Computed values

At the r2SCAN level, Zr$_{3}$Hf$_{2}$TiGe$_{2}$P (Amm2) (ordered Amm2 structure with 67% unlike-atom pairs) shows a DOS near E$_{F}$ (about ±0.4 eV) of 0.395 states/eV per atom.

According to r2SCAN, Sr$_{2}$ZrAu$_{3}$Sb$_{4}$ (P-4m2) (remark: without LO-TO splitting) has a highest Γ-point phonon frequency of 207 cm^-1.

According to MS-B86bl, MnIrO$_{4}$ (C2/m) (remark: doubtful: it includes the strain energy of another functional's geometry) has a ΔE$_{f}$ of -0.94 eV/atom.

According to LDA, Tl2SnCl6 (Fm-3m) (-1.5% biaxial strain in the (001) plane) has an electron band mass of 0.34 mₑ.